Computed values

crystal & symmetry & case & theory & remark & result \\
\hline
Ga2MgLiGe2 & P3m1 & under +4.5% shear between [0001] and [1-100] & PBEsol & - & mean distance to the closest neighbouring atom 2.664 Å; minimum first-shell coordination distance d_min of Li 2.786 Å; largest Li–ligand distance in the first coordination shell 3.306 Å \\
Si5Ge2Sn3 & R3m & -3% biaxial strain in the (0001) plane & PBE & doubtful & average DOS within approximately ±0.2 eV of the Fermi level 0.233 states/eV per atom \\
FeCoNi & P2/m & +1.6% uniaxial strain along [001] & MACE-MPA-0 (machine-learned potential) & - & volume 11.5 A^3/atom \\
Ti4CN & I-4m2 & uniaxially strained by +2% along [100] & PBEsol & - & average DOS within approximately ±0.2 eV of the Fermi level 0.547 states/eV per atom; strain energy 5.315 meV per atom; axial stress under uniaxial loading (tensile positive) 6.784 GPa \\
MnZn2Ge2 & Imm2 & - & PBEsol & - & net magnetic moment μ 0.58 μB per atom \\
BaCaTi2O6 & P4/mmm & - & r²SCAN+SOC & - & volume 12.1 A^3/atom \\
SnZrSr2O6 & P4/m & +1% (001) biaxial strain & PBE & - & computed minimum direct energy gap 3.711 eV \\
CrSe2 & - & sheet, on the lattice of VSe2 & PBE & - & net magnetic moment μ 0.75 μB per atom \\
AgZr & R-3m & - & PBEsol & - & average DOS within approximately ±0.2 eV of the Fermi level 1.025 states/eV per atom; mean carrier speed at the Fermi energy 4.067 10⁵ m/s; energy per atom referenced to the P4/nmm structure 215.9 meV per atom \\
MgCa2H4Sb2O10 & P-1 & - & PBEsol & - & electron effective mass 0.46 mₑ \\
Ti2SnSrO6 & P4mm & - & r²SCAN & doubtful & electron effective mass 0.79 mₑ \\
MoRe3S4Te4 & R3m & - & r²SCAN+SOC & doubtful: it includes the strain energy of another functional's geometry & enthalpy of formation -0.50 eV/atom \\